NiPdO2 (R-3m) (double counting: following, bands: r2scan, kelvin: 600) was studied in r2SCAN+DMFT at 600 K (remark: with mostly assumed scattering), where its S²σ (paramagnetic, DMFT, T = 600 K) equals 0.0 μW/(cm K²) and its κ_el (DMFT, PM phase, T = 600 K) equals 30.9 W/(m K).